{"formula": "CrMo4Nb(110) surface", "sg": "P4/mmm", "case": "slab thickness = 8.8 Å", "xc": "MACE-MPA-0 (machine-learned potential)", "E_surf [J m-2]": 2.62}
{"formula": "L12 Fe3Ga", "case": "mercury-for-gallium substitution, substitution level 1/8", "xc": "r²SCAN", "density of states N(E) averaged over approximately E_F ± 0.4 eV [states/eV per atom]": 0.517, "spin polarisation near the Fermi level [%]": -49.10, "total magnetization of the cell [μ_B]": 59.34, "highest spin moment of any atom [μ_B]": 2.669}